DFT results

crystal  case  method  remark  result
gaseous ZnO  name: zinc monoxide  r²SCAN-D4//ωB97X-D3(BJ)  not checked against measurements; the neutral has a lower form  adiabatic IE 9.08 eV; EA_vert 2.29 eV
gaseous TaCl3(OCH2CF3)  name: trichloro(2,2,2-trifluoroethoxo)tantalum  ωB97M-V//ωB97X-D3(BJ)  not checked against measurements  adiabatic IE 6.76 eV
gaseous AlMe2(CF3)  name: dimethyl(trifluoromethyl)aluminium  r²SCAN-D4//ωB97X-D3(BJ)  -  adiabatic IE 9.13 eV
gaseous BCl2(NEt2)  name: dichloro(diethylamino)borane  ωB97M-V//ωB97X-D3(BJ)  not checked against measurements  adiabatic IE 8.89 eV